Calculated properties

Formula & Space group & System & Method & Exfoliation energy in HSE06+TS [meV/Å²] \\
\hline
RhGeTe4 & C2/m & scheme: MBD-FI, parts: layers & HSE06+TS (on r2SCAN+rVV10's structures, with its gain from restacking) & 36.35 \\
Ta2Se & P4/nmm & scheme: MBD-FI, parts: layers & HSE06+TS (on r2SCAN+D4's structures) & 67.5 \\